According to r²SCAN+rVV10, HBr on GaN(0001) carrying Cl at a 3:4 ratio to the top Ga atoms (coverage 0.95 per nm², intact) (remark: the slab has an unscreened polarization field) has a minimum nonbonded H(ads)···Cl(surf) distance of 2.62 Å and a largest Δd(Br-H) on adsorption of 0.006 Å.

According to r²SCAN+rVV10, aniline adsorbed on α-cristobalite SiO2(101) with 4.9 Cl per nm² (coverage 0.61 per nm², intact) has a minimum nonbonded H(ads)···Cl(surf) distance of 2.62 Å.